Crystal, Symmetry, System, Theory, Remark, Result
neutral complex [CuF(H2O)2] in water, -, "T-shaped, singlet", B3LYP-D4/C-PCM with no outer waters, -, bond length r(O-H) at the H bearing the most positive charge 0.972 angstrom; zero-point energy 127.5 kJ/mol; CN(Cu) 3
single Ir atom on freestanding pristine monolayer SnS2 in the 1T phase, -, -, r2SCAN+rVV10, not checked against measurements, energy barrier for passing through the monolayer from the landing site 1.79 eV
(101)-oriented SiO2 in the α-cristobalite phase with a surface NH2 concentration of 4.9/nm², -, "reaction N-H* + Si2Cl6 → N-Si(SiCl3)Cl2* + HCl (first ligand exchange; SiCl3 = trichlorosilyl), 1.63 nm² cell", transition-state theory on ωB97M-V//r2SCAN+rVV10, "r2SCAN+rVV10 missed its lab check on barriers; a higher saddle may lie on the way; the products lie above the transition state; the surface is metastable, as it has a lower form", "lg(k/s⁻¹), adsorbed state → TS, at 400 °C 9.7"
diamond cubic Si, Fd-3m, "Cl on Si's site, charge +1", DFT (r2SCAN), "rough, as its electronic state depends on the k-points; its structure depends on the supercell's size", d_NN(Cl–Si) 2.26 angstrom; 2nd to 4th shortest Cl–Si interatomic distance 2.86 angstrom
gas-phase reaction Sr(Me-amd)2 + H2O → Sr(OH)(Me-amd) + HMe-amd, -, "Me-amd: N,N'-dimethylacetamidinato", ωB97M(2)//PBE0-D3(BJ), not checked against measurements, enthalpy change of the reaction at 298 K 35.2 kJ/mol
additional Mg atom in phosphosilicate glass (PSG) containing one P atom for every eight Si atoms, -, mean over cells' lowest sites, DD-PBE0 on r2SCAN geometries, not checked against measurements; the glass is a bond-switching model, transition level ε(+2/0) measured from the VBM 5.38 eV
the reaction Al(N(CH3)2)3* + TaI5* → Al(N(CH3)2)3I* + TaI4* on Al-terminated Al3Ta(110), -, -, harmonic transition-state theory on rev-vdW-DF2, this method missed its lab check on barriers, "log10 of the forward rate constant in site⁻¹ s⁻¹ at 200 °C and unit coverages 1.9; log10 of the forward rate constant in site⁻¹ s⁻¹ at 300 °C and unit coverages 3.8; log10 of the forward rate constant in site⁻¹ s⁻¹ at 400 °C and unit coverages 5.2; log10(k_rev/s⁻¹) at 300 °C, per site at unit coverages -2.0"
CH3CH2CH adsorbed on Si-terminated IrSi(011) (axes b < a < c), -, -, rev-vdW-DF2, this method missed its lab check, ΔE_f [CH4(g)/H2(g) reference] 1.77 eV
AlAs, -, Ir_Al defect, DD-RSH-CAM, "spin-orbit coupling matters here, and is left out; less sure for a partly filled d or f shell; a charge may not be stable", transition level ε(+2/+1) measured from the VBM 0.11 eV; transition level ε(+2/+1) measured down from the CBM 2.12 eV; transition level ε(-1/-2) measured from the VBM 2.21 eV; transition level ε(-1/-2) measured down from the CBM 0.03 eV
aqueous equilibrium [MoO(OH)4]⁻ + Cl⁻ + H⁺ ⇌ [MoOCl(OH)3(H2O)]⁻, -, -, ωB97M-V/SMD//B3LYP-D4 with 12 explicit outer waters, "not checked against measurements, and ωB97M-V/SMD's mean absolute error on binding constants is 1.8 log units", log_10 K (25 °C) 2.0; ΔG° of reaction at 25 °C -11.5 kJ/mol
gaseous LaMe, -, name: methyllanthanum, r2SCAN-D4//ωB97X-D3(BJ), "not checked against measurements; not a one-electron transition, so may not be a spectrum's first strong band", vertical ionization energy 5.45 eV
IrH(PF3)3 adsorbed on the Al/Ir-terminated IrAl(110) surface, -, -, rev-vdW-DF2, -, net adsorbate charge (Bader partitioning of the electron density) -1.02 e; ΔΦ upon adsorption (1 adsorbate per 1.79 nm²) 0.23 eV; maximum harmonic vibrational wavenumber of the adsorbate 1449 cm⁻¹